Simulation summary

formula; symmetry; system; functional; result
AlLa₂Se; Cmcm, No. 63; -; r2SCAN+rVV10; "C_abs/V of a small sphere in water (400–700 nm) 26 μm²/μm³; C_abs/V of a small sphere in water (700–1350 nm) 9.5 μm²/μm³"
Mg3Pd12Sb; P4/mmm; 121Sb Mössbauer spectrum; DFT (r2SCAN); "Sb isomer shift δ (vs. InSb) 0.20 mm/s; e²qQ for Sb -0.46 mm/s; electric field gradient Vzz at Sb 1.06 ×10²¹ V/m²; electric field gradient asymmetry η at the antimony nucleus 0.00"
PtTl₂Cs₂O₆; C2/m, No. 12; -; DFT (r2SCAN); "average QTAIM atomic volume of Cs 31.1 Å3; average QTAIM atomic volume of Tl 17.6 Å3; average QTAIM atomic volume of Pt 12.8 Å3; average QTAIM atomic volume of O 14.1 Å3"
Al₃Ni₂La₂; C2/m, No. 12; -; DFT (r2SCAN); "n(Al 3p) per atom summed over filled states 2.3; DOS-weighted average of E − EF over occupied Al 3p states -2.82 eV"